DFT results

| compound | symmetry | method | remark | result |
|---|---|---|---|---|
| F6MnYb | P-1, #2 | r2SCAN+U | - | cell volume per atom 15.1 Å³ per atom |
| O8S2TlY | P-3m1, #164 | r2SCAN shifted to the HSE06 gap + SOC | - | ordinary index no at 589 nm (E ⊥ c) 1.64; real part of the refractive index for E ∥ c at 589 nm 1.66 |
| Ga4InTe7 | Pmn2_1, #31 | r2SCAN+rVV10 | - | magnetic moment 0.00 μB per atom |
| FeSi2 | C2/m, #12 | DFT (r2SCAN) | - | average Bader charge of Fe -0.60 e; average Bader charge of Si 0.30 e |
| CaLaCoFeO6 | Pc | r2SCAN+U | - | C44 97.0 GPa; C55 94.2 GPa; C66 75.8 GPa; C15 -0.9 GPa; C25 0.5 GPa; C35 -0.5 GPa |
| ScTiGa6 | P4/mmm | DFT (r2SCAN) | - | EFG Vzz (Sc) -0.03 ×10²¹ V/m²; EFG Vzz (Ti) -0.21 ×10²¹ V/m²; (Vxx − Vyy)/Vzz at the Ti site 0.00; magnitude of CQ(Ti) 1.24 MHz; max. NQR freq. (Ti) 0.266 MHz |
| CaPd6Y | P-6m2, #187 | DFT (r2SCAN) | - | average Bader charge of Ca 1.34 e; average Bader charge of Y 1.74 e; average Bader charge of Pd -0.51 e |
| BaAuScSe2S | Cmcm | DFT (r2SCAN) | - | EFG Vzz (Ba) 3.46 ×10²¹ V/m²; (Vxx − Vyy)/Vzz at the Ba site 0.60; magnitude of CQ(Ba) 19.8 MHz; max. NQR freq. (Ba) 10.4 MHz; EFG Vzz (Sc) 1.66 ×10²¹ V/m²; (Vxx − Vyy)/Vzz at the Sc site 0.20 |
| Br4CsHgTl | P2_1/m, #11 | r2SCAN+rVV10 | - | EFG Vzz (Cs) -2.05 ×10²¹ V/m²; (Vxx − Vyy)/Vzz at the Cs site 0.85; magnitude of CQ(Cs) 0.170 MHz; max. NQR freq. (Cs) 0.034 MHz; EFG Vzz (Tl) -7.14 ×10²¹ V/m²; (Vxx − Vyy)/Vzz at the Tl site 0.44 |
| AuBaGa | P6_3/mmc, #194 | DFT (r2SCAN) | - | bulk resistivity times mean free path along the axis where the product is largest 53.0 ×10⁻¹⁶ Ω m² |
| Al8Cu4Lu | I4/mmm, #139 | DFT (r2SCAN) | metallic, and in good metals electrons carry most of the heat | K/μ 1.59; longitudinal sound velocity 6.17 km/s; transverse elastic wave velocity vt 3.61 km/s; Debye velocity 4.00 km/s; Debye temperature 485 K; minimum phonon thermal conductivity 1.2 W/m·K |
| FeGa2Ru4Zn | P4/mmm, #123 | DFT (r2SCAN) | - | Drude plasma frequency 4.13 eV; rms electron group velocity at EF 3.16 ×10⁵ m/s; ρ0 × λ 10.3 ×10⁻¹⁶ Ω m²; minimum plasma energy ħω_p 3.76 eV; largest intraband plasma frequency 4.31 eV; product of resistivity and electron mean free path along the most favourable axis 9.82 ×10⁻¹⁶ Ω m² |
| BrHPaTe | R3m, #160 | r2SCAN+rVV10 | - | ħω_p (intraband, unscreened) 0.64 eV; unscreened plasma energy (minimum over polarisation directions) 0.31 eV; lowest volume plasmon energy Ep 11.15 eV; solar-weighted absorptance of an optically thick sample 74 %; VLT (10 nm film) 55 %; width of the photon-energy range with hyperbolic dispersion 0.00 eV |
| Cd2GePbRb4 | Amm2, #38 | hybrid DFT (HSE06) | - | calculated lowest direct bandgap 0.63 eV; calculated electronic band gap Eg with SOC included 0.44 eV; calculated minimum direct band gap with spin-orbit coupling 0.57 eV |
| NiC4N6 | P42/mnm | r2SCAN shifted to the HSE06 gap | - | ordinary index no at 589 nm (E ⊥ c) 1.55; real part of the refractive index for E ∥ c at 589 nm 2.03 |
| BiHgLiMg | F-43m, #216 | DFT (r2SCAN) | - | calculated bandgap energy 0.23 eV |
| CoF8La2 | C2/m, #12 | r2SCAN+U shifted to the HSE06 gap | - | static refractive index n(0) 1.54; electronic dielectric constant 2.38; refractive index at a wavelength of 589 nm 1.55; zero-frequency electronic birefringence Δn(0) 0.039; optical anisotropy Δn (589 nm) 0.041; Abbe value 75 |
| ClH2NdS2 | P2_1/m, #11 | r2SCAN shifted to the HSE06 gap | - | static refractive index n(0) 2.07; electronic dielectric constant 4.28; refractive index at a wavelength of 589 nm 2.13; zero-frequency electronic birefringence Δn(0) 0.023; optical anisotropy Δn (589 nm) 0.032; Abbe value 24 |
| gamma-O7Si2Y2 | P2_1/c, #14 | DFT (r2SCAN) | - | energy spacing of the two uppermost valence bands 0.00 eV |
| GeHfPd | P2_1/m, #11 | DFT (r2SCAN) | - | average Bader charge of Hf 1.66 e; average Bader charge of Pd -0.81 e; average Bader charge of Ge -0.85 e |
| AsCu2FeO6 | P1, #1 | hybrid DFT (HSE06) | - | largest sphere-integrated Fe moment magnitude 3.96 Bohr magnetons; largest sphere-integrated Cu moment magnitude 0.76 Bohr magnetons; largest sphere-integrated O moment magnitude 0.20 Bohr magnetons |
| Rh2SbTe3 | Pm | DFT (r2SCAN) | - | C44 37.2 GPa; C55 63.7 GPa; C66 48.6 GPa; C15 5.5 GPa; C25 0.1 GPa; C35 0.8 GPa |
| C4CoN6 | Pnnm, #58 | DFT (r2SCAN) | - | saturation magnetization 0.22 T |
| NiO12P3V2 | P-1, #2 | r2SCAN+U | - | average Bader charge of Ni 1.46 e; average Bader charge of V 2.20 e; average Bader charge of P 3.90 e; average Bader charge of O -1.46 e |
| CaF4La2S2 | I4/mmm, #139 | DFT (r2SCAN) | - | effective mass of electrons 0.59 m₀ |
| GeRh5Sn2 | Pbam, #55 | DFT (r2SCAN) | - | PDOS(EF) of rhodium 4d orbitals per eV per atom of Rh 1.12; PDOS(EF) of tin 5s orbitals per eV per atom of Sn 0.085; PDOS(EF) of tin 5p orbitals per eV per atom of Sn 0.18; PDOS(EF) of germanium 4s orbitals per eV per atom of Ge 0.019; PDOS(EF) of germanium 4p orbitals per eV per atom of Ge 0.24 |
| Cs2Ga9K | I-4m2, #119 | DFT (r2SCAN) | - | electron mass m* in the basal (ab) plane 0.15 m₀; electron effective mass along c 0.48 m₀ |
| CmI2Cl | C2/m, #12 | r2SCAN+rVV10 | - | EFG Vzz (I) -14.1 ×10²¹ V/m²; (Vxx − Vyy)/Vzz at the I site 0.11; magnitude of CQ(I) 234 MHz; max. NQR freq. (I) 70.0 MHz; EFG Vzz (Cl) -3.78 ×10²¹ V/m²; (Vxx − Vyy)/Vzz at the Cl site 0.54 |
| Ca6Te5 | C2/m, #12 | r2SCAN+rVV10 | - | C46 6.3 GPa |
| Ti4AuC3 | P63/mmc | DFT (r2SCAN) | - | electronic DOS at the Fermi energy 0.42 per eV per atom |
| AlPo | P6_3/mmc, #194 | r2SCAN+rVV10 | - | electron mass m* in the basal (ab) plane 0.34 m₀; electron effective mass along c 0.42 m₀ |
| Ba3In4Sr2 | P-3m1, #164 | DFT (r2SCAN) | - | EFG Vzz (Sr) 0.77 ×10²¹ V/m²; (Vxx − Vyy)/Vzz at the Sr site 0.00; magnitude of CQ(Sr) 5.68 MHz; max. NQR freq. (Sr) 0.947 MHz |